Within hybrid DFT (HSE06), a regular Zn-O bond near the interface of amorphous SiO2 on amorphous InGaZnO4 (0.6 Å into the amorphous SiO2 from interface 1, total charge 0, reaction: Zn-O + H2 → Zn-H + H-O) (remark: one path at one site in one model; the bonds that change differ from those named; not checked against measurements) is found to have an E_IS − E(site⁰) − E(H2, gas) of 0.00 eV, an apparent reaction barrier measured from the isolated neutral site and gaseous H2 of 2.44 eV and an energy of the final state with respect to the neutral site plus free H2 of 2.07 eV.